Simulation summary

DSH predicts that C6H14S5 [C2] (at 3 GPa) has a calculated minimum direct band gap of 6.287 eV.

DFT-LDA gives NaCdI₃ [#148] (biaxially strained by +2% in the (0001) plane) a calculated minimum direct band gap of 2.002 eV.